First-principles data

CoNi7 in P-6m2, no. 187 by r2SCAN -> N_3d(EF) of Co in states/(eV·Co atom) 1.34, N_3d(EF) of Ni in states/(eV·Ni atom) 1.49
TiRuSn in Pnma, no. 62 by r2SCAN -> N_3d(EF) of Ti in states/(eV·Ti atom) 0.55, N_4d(EF) of Ru in states/(eV·Ru atom) 0.49, N_5s(EF) of Sn in states/(eV·Sn atom) 0.026, N_5p(EF) of Sn in states/(eV·Sn atom) 0.12
Y8P3Te4S in R-3m, no. 166 by r²SCAN+rVV10 -> N_4d(EF) of Y in states/(eV·Y atom) 0.54, N_3p(EF) of P in states/(eV·P atom) 0.055, N_5s(EF) of Te in states/(eV·Te atom) 0.004, N_5p(EF) of Te in states/(eV·Te atom) 0.077, N_3p(EF) of S in states/(eV·S atom) 0.042
La2Rh5Cu2In in P4/mbm, no. 127 by r2SCAN -> N_5d(EF) of La in states/(eV·La atom) 0.21, N_4f(EF) of La in states/(eV·La atom) 0.045, N_4d(EF) of Rh in states/(eV·Rh atom) 1.05, N_3d(EF) of Cu in states/(eV·Cu atom) 0.41, N_5s(EF) of In in states/(eV·In atom) 0.062, N_5p(EF) of In in states/(eV·In atom) 0.32